Computed values

When Sc2Pt2Si (C2/c, No. 15) is calculated with DFT-r2SCAN, the main component V_zz of the EFG tensor at Pt is 33.0 ×10²¹ V/m² and the η_Q(Pt) is 0.39.